With r²SCAN, we obtain for Ce₃Pb₅Sn₂ intermetallic [Cmmm] a worst-axis ρ_0λ of 30.8 ×10⁻¹⁶ Ω m² and a current spin polarization of -3 %. Calculations on Sr2EuMoO6 [P21/c] with r²SCAN yield an elastic constant C11 of 197 GPa, an elastic constant C12 of 108 GPa, an elastic constant C13 of 85.7 GPa, an elastic constant C22 of 194 GPa, an elastic constant C23 of 78.7 GPa and an elastic constant C33 of 218 GPa.